formula  symmetry  functional  remark  net spin moment [μ_B/atom]
Sc4TlS2  Cmcm  r2SCAN meta-GGA  -  0.00
Sn$_{5}$Te$_{6}$  R$\bar{3}$m  r2SCAN meta-GGA  -  0.00
La$_{2}$Pt$_{3}$Si  Pmm2  r²SCAN+rVV10  -  0.00
alpha-Sr$_{2}$V$_{2}$O$_{7}$  -  r2SCAN meta-GGA  -  0.00
MgCdZn$_{2}$S$_{4}$  Pc  r2SCAN meta-GGA  -  0.00
ErPd3Zn2  P63/mmc  r2SCAN meta-GGA  4f moments left out  0.00
gamma-TiAl  P4/mmm  r2SCAN meta-GGA  the magnetic order is undecided  0.00
SrCa2CdO4  Cmmm  r2SCAN meta-GGA  -  0.00
thiospinel CuZr$_{2}$S$_{4}$  -  r2SCAN meta-GGA  -  0.00
La$_{3}$Pt$_{8}$Ga$_{3}$  Immm  r²SCAN+rVV10  -  0.00
Tb$_{2}$CuGe$_{4}$O$_{12}$  P$\bar{1}$  r2SCAN meta-GGA  4f moments left out; the magnetic order is undecided  0.00
LuHfN$_{2}$  I4$_{1}$/amd  r2SCAN meta-GGA  -  0.00
Zr$_{2}$Ir$_{3}$Si$_{4}$  Cmce  DFT (PBEsol)  -  0.00
Ba$_{2}$CoO$_{4}$  P2$_{1}$/c  r2SCAN meta-GGA  -  0.00
Cu$_{2}$CdSnS$_{4}$  Pmn2$_{1}$  r2SCAN meta-GGA  -  0.00
inverse spinel MgGa$_{2}$O$_{4}$  P4$_{1}$22  r2SCAN meta-GGA  -  0.00
TiTaSbO$_{6}$  Cc  r²SCAN+U  -  0.00
KAg$_{2}$In$_{3}$  P6/mmm  r2SCAN meta-GGA  -  0.00
zircon-type ScAsO$_{4}$  I4$_{1}$/amd  r²SCAN+rVV10  -  0.00
tetradymite-type Bi$_{2}$Te$_{2}$Se  R$\bar{3}$m  optB86b-vdW  -  0.00
Li$_{4}$Ni$_{3}$Ti$_{5}$O$_{16}$  Cm  r²SCAN+U+rVV10  the magnetic order is undecided  0.14
CdGaSbS  Pca2$_{1}$  HSE06+D3  -  0.00
CuSn$_{2}$Sb$_{3}$  P$\bar{3}$m1  r²SCAN+rVV10  -  0.00
TiMo$_{7}$  P4/mmm  r2SCAN meta-GGA  -  0.00
Ca$_{13}$Rh$_{2}$  P$\bar{1}$  r²SCAN+rVV10  -  0.00
C$_{4}$N$_{6}$  Cmce  r²SCAN+rVV10  -  0.00
KGeIO$_{6}$  P312  r2SCAN meta-GGA  -  0.00
SiPN$_{3}$  Cc  HSE06 hybrid DFT  -  0.00
La$_{3}$BiSe$_{6}$  Pnnm  r²SCANh  -  0.00
Y$_{2}$TeSe  R3m  r²SCAN+rVV10  -  0.00
RbIr$_{2}$Sb$_{2}$  I4/mmm  r²SCAN+rVV10  -  0.00
Zr$_{9}$O$_{2}$N$_{4}$  C2/m  DFT (PBEsol)  -  0.00